LaScNi4 in P6/mmm / BEEF-vdW / magnetic moment 0.03 μB per atom
EuNiGe3 in I4mm, (100) facet, 6.4 Å film / HSE06 / magnetic moment 1.40 μB per atom
Mn2Pt5Zn in Pbam / r2SCAN / magnetic moment 1.11 μB per atom
Cs2RbFeF6 in Fm-3m, (110) surface, 6.5 Å film / HSE06 / magnetic moment 0.50 μB per atom
Sc3Co2Pd in P4/mmm, (110) facet, 4.4 Å film / HSE06 / magnetic moment 0.19 μB per atom
TlMnVCl6 in P312, (11-20) facet, 12.6 Å film / r2SCAN / magnetic moment 0.78 μB per atom
HMnCl3 in P-1, 2D slab, 1 layer / LDA (remark: not the ground state) / magnetic moment 1.00 μB per atom
CoOsF6 in R-3, (11-20) surface, 5.2 Å film / HISS / magnetic moment 0.88 μB per atom
SrReF6 in Fm-3m, (110) facet, 9.2 Å film / PBEsol / magnetic moment 0.36 μB per atom
CoPt4Cu3 in P1 / PBEsol / magnetic moment 0.29 μB per atom
FeGa2Al6 in P-62m / r2SCAN / magnetic moment 0.05 μB per atom
Nb5Cr4Fe in P4/mmm / MGGAC / magnetic moment 0.34 μB per atom
AgMnBr3 in C2/m / HISS / magnetic moment 1.00 μB per atom
FeBi2F8 in C2/m, (010) facet, 11.0 Å film / HISS / magnetic moment 0.36 μB per atom
Nb2Cu3Al in P63/mmc / PBEsol / magnetic moment 0.12 μB per atom
Cu2Fe2Co2Sn3Ge in Pmm2 / r2SCAN / magnetic moment 0.44 μB per atom
PrRh2Si2 in I4/mmm / HSE12s / magnetic moment 0.43 μB per atom
FeCo3Ga2 in P4/mmm, (101) surface, 5.4 Å film / HISS / magnetic moment 1.28 μB per atom
MnRu2As in Fm-3m, (110) facet, 8.4 Å film / HSE06 / magnetic moment 0.85 μB per atom
Li3CeBi2 in C2/m / PBEsol / magnetic moment 0.16 μB per atom
Ti2MoCo in P4/mmm / LAK / magnetic moment 0.15 μB per atom
IrCoPtAl in P4mm, (110) surface, 3.9 Å film / HSE06 / magnetic moment 0.80 μB per atom
Fe2Al in P-3m1, (0001) facet, 5.1 Å film / r2SCAN / magnetic moment 1.76 μB per atom
KCo2Se2 in I4/mmm / HSE12s / magnetic moment 1.00 μB per atom